First-principles data

According to r2SCAN+D3(BJ), Ba4PdRh7Cd4 (Cm, #8) (remark: doubtful: it includes the strain energy of another functional's geometry) has a formation energy from the elements of -0.18 eV atom⁻¹. According to r2SCAN+SOC, a NbSiSb(100) slab (P4/nmm, #129) (film thickness 7.3 Å) has a DOS near E_F (about ±0.2 eV) of 0.581 states/eV per atom. At the GGA-PBEsol level, a BaRh2In(10-10) slab (R-3m, #166) (film thickness 5.3 Å) shows a surface formation energy of 0.82 J m-2. At the GGA-PBEsol level, Hg substituting for Zn in ScHf2Rh4Zn (R-3m) (1 in 4) shows a substitution energy of 0.67 eV. According to PBE0, Ca2HFCl2 (P-4m2, #115) has a calculated energy gap of 6.37 eV. According to GGA-PBEsol, a (11-20) film of SrAlSiH (about 8 Å thick, with Cl for the outermost H) has an ionisation energy of 4.39 eV. According to HSE06, a Fe2Co3Ge(10-10) slab (P-3m1, #164) (film thickness 10.3 Å) has a net magnetization of 1.88 μ_B/atom. At the r2SCAN+SOC level, barium incorporated on the calcium sublattice (14-fold site) in Ca2PdAu3In2 (P3m1, #156) (1/8 substitution) shows a DOS near E_F (about ±0.4 eV) of 0.414 states/eV per atom. According to WC, the (100) surface of CaPtGeSi2 (I4mm) (12.8 Å film) (remark: doubtful: it includes the strain energy of another functional's geometry) has a surface formation energy of 0.97 J m-2. At the HISS level, a MgY2HfO6(010) slab (P21/c, #14) (film thickness 5.7 Å) shows a calculated min. direct gap of 5.131 eV. According to r²SCAN, a neutral tantalum vacancy in Mg2TaAlB8 (P6/mmm, #191) (48-atom supercell, referenced to the pure elements) has an energy of formation of 3.61 eV. According to HSE06, a CuAlF6(11-20) slab (R-3, #148) (film thickness 9.7 Å) has an ionisation energy of 11.49 eV. According to r²SCAN, Ga substituting for In in CuInSn2 (P4/mmm) (25% Ga) (remark: doubtful: the k-mesh, or the interpolation on it, may be too coarse) has a DOS near E_F (about ±0.4 eV) of 0.391 states/eV per atom. At the GGA-PBEsol level, Ga substituting for Nb in Nb2C (P-3m1) (1 in 18) shows a DOS near E_F (about ±0.4 eV) of 0.478 states/eV per atom. According to MACE-MPA-0 (machine-learned potential), a neutral copper interstitial in Ti4Pt4GeSi3 (I-42m, #121) (24-atom supercell, referenced to the pure elements) has an energy of formation of 0.90 eV. At the r2SCAN+D3(BJ) level, a 2D slab of BiSbSe2Te (R3m, #160) (thickness of 2 layers) shows an effective mass of electrons of 0.11 mₑ. At the r2SCAN+D3(BJ) level, Sr2ZnIn2 (C2/m, #12) shows a DOS near E_F (about ±0.4 eV) of 0.617 states/eV per atom. At the PET-MAD-S 1.6 (machine-learned potential) level, CsTlTe (P3m1) shows a modulus of rigidity (Hill average) of 6.20 GPa, a Young's modulus E in the Hill approximation of 16.17 GPa, a C11 of 22.87 GPa, a C12 of 7.90 GPa, a C13 of 11.79 GPa and a C33 of 15.81 GPa. According to LDA, a VZnGa2(100) slab (I-4m2, #119) (film thickness 9.1 Å) has a net magnetization of 0.14 μ_B/atom. At the r²SCAN level, Sn4Si3Ge (P3m1, #156) shows an average volume per atom of 27.5 Å³ per atom. According to GGA-PBEsol, niobium incorporated on the titanium sublattice in TbTi2Ga4 (I4/mmm, #139) (1/8 substitution) has a DOS near E_F (about ±0.4 eV) of 1.553 states/eV per atom, a spin polarization near the Fermi level of -51.48 %, a net spin magnetisation per cell of 24.08 μ_B and a maximum atom-resolved spin moment of 5.942 μ_B. According to GGA-PBEsol, TaNbAs2Se2 (C2/c, #15) has a DOS near E_F (about ±0.4 eV) of 0.615 states/eV per atom and a highest zone-center phonon frequency of the computed cell of 287.3 cm^-1. According to rVV10, Si4SeS3 (C2) has a calculated energy gap of 0.00 eV. According to GGA-PBEsol, a BeTlBr3(001) slab (C2/m, #12) (film thickness 5.4 Å) has an ionisation energy of 6.58 eV.